Simulation summary

Crystal  Space group  Functional  net magnetic moment μ [Bohr magnetons per atom]
RbMnSbCl6  P312, No. 149  r²SCAN+U+rVV10  0.0
Hf3FeGe3  C2/m, No. 12  r2SCAN meta-GGA  0.0